Simulation summary

Task: estimate the LDA result for a two-dimensional crystal of Ta4MoS10 [Cm] (layer count 2).
Answer: WF 6.1 eV

Q: What does PW91 give for the BaSbBr(010) surface [Fdd2] (7.7 Å thick film)?
A: The CBM depth below vacuum is 2.9 eV.